Task: estimate the GW (G₀W₀@HSE06) result for LiCuIn2Te4 [I-4] (start: HSE06).
Answer: theoretical band gap E_g 1.96 eV

Task: estimate the HSE06 hybrid DFT result for Ca6SnO8 [Fm-3m].
Answer: net magnetic moment μ 0.00 μB/atom

Task: estimate the HSE06 hybrid DFT result for double perovskite Ba2LuNbO6.
Answer: theoretical E_g^dir 4.53 eV and theoretical band-gap energy (incl. SOC) 4.50 eV

Task: estimate the r2SCAN meta-GGA result for the (10-10) surface of Co3Pd [P63/mmc].
Answer: vacuum work function 4.74 eV

Task: estimate the r2SCAN meta-GGA result for HfOs [Pm-3m].
Answer: E_form -0.77 eV/atom
Experimentally, HfOs (Pm-3m) has a formation enthalpy of -93.4 kJ/mol.

Task: estimate the r2SCAN meta-GGA result for Ta2WRu(111) [Fm-3m].
Answer: surface formation energy 3.40 J/m2

Task: estimate the r2SCAN meta-GGA result for Nb6InBi(221) [Pm-3].
Answer: surface formation energy 1.91 J/m2

Q: What does r2SCAN meta-GGA give for TiTa2C2 [C2/c]?
A: The ρ is 11.37 g cm⁻³, the energy relative to competing phases is 121 meV per atom, the cohesive energy per atom is 7.87 eV/atom and the N(E_F) is 0.54 per eV per atom.

Q: What does r2SCAN+rVV10 give for In2GeSe [R-3m]?
A: The V/N is 28.5 Å³/atom.

Task: estimate the DFT-LDA result for Nb3Te [Pm-3n].
Answer: E_form -0.24 eV/atom

Task: estimate the DFT (PBEsol) result for AlB2-type niobium diboride.
Answer: ρ 6.97 g cm⁻³, energy relative to competing phases -22 meV per atom and N(E_F) 0.33 per eV per atom
As measured, it has a density of 7 g/cm³ (ε, hexagonal, theoretical density from lattice).

Q: What does HSE06 hybrid DFT give for Cs2Zn3S4 [Ibam]?
A: The E_form is -1.11 eV/atom.

Task: estimate the r2SCAN+rVV10 result for TiZn4 [Imma].
Answer: elongation of the Wulff shape 1.09, flatness of the equilibrium crystal habit 1.03, area fraction of the dominant facet family in the Wulff shape 21 %, mean specific surface energy of the Wulff polyhedron 1.623 J/m2, formation energy of a 5 nm nanoparticle 0.017 eV/atom and sphericity of the equilibrium crystal shape 0.95

Q: What does optB86b-vdW give for Ge5Te6 [R-3m]?
A: The ρ is 6.25 g cm⁻³, the energy relative to competing phases is 14 meV per atom and the N(E_F) is 0.58 per eV per atom.

Task: estimate the r2SCAN meta-GGA result for TlScTe2 [R-3m].
Answer: net magnetic moment μ 0.00 μB/atom

Q: What does r2SCAN+rVV10 give for InTe2 [C2/m]?
A: The E_form is -0.27 eV/atom.

Task: estimate the r2SCAN meta-GGA result for Tm2SnTe [I41/amd].
Answer: V/N 28.7 Å³/atom

Task: estimate the r2SCAN meta-GGA result for Sr2Ta2O7 [Fd-3m].
Answer: ρ 7.16 g cm⁻³, energy relative to competing phases 56 meV per atom and cohesive energy per atom 6.85 eV/atom

Q: What does r2SCAN meta-GGA give for RbEr2Cu3Se5 [Cmcm]?
A: The ρ is 6.68 g cm⁻³ and the energy relative to competing phases is 1 meV per atom.

Task: estimate the r2SCAN meta-GGA result for the B interstitial (B_i) in Hf2GeN [P63/mmc].
Answer: binding energy of a single interstitial B atom -0.27 eV, lattice volume expansion due to a single boron interstitial 2.2 Å^3 and change in total cell magnetisation on addition of one boron atom 0.00 μB

Task: estimate the the study of a defect (r2SCAN+rVV10, against HSE06's band edges, with one trapped carrier's self-interaction removed) result for P on Se's site in CdZn2Se3 [Cc].
Answer: ΔH_f of the defect at E_F = E_VBM + E_g/2 in its most favorable growth limit 0.59 eV and defect formation energy at mid-gap on the lowest-energy site under the most favorable growth conditions 0.59 eV

Task: estimate the r2SCAN+rVV10 result for In3PSe2S [Cm].
Answer: E_form -0.49 eV/atom

Q: What does r2SCAN meta-GGA give for Y3PdSn3 [C2/m]?
A: The E_form is -0.90 eV/atom.

Task: estimate the r2SCAN meta-GGA result for Li2Mg6Cu [P-62m].
Answer: modulus of rigidity 21 GPa and tensile modulus 54 GPa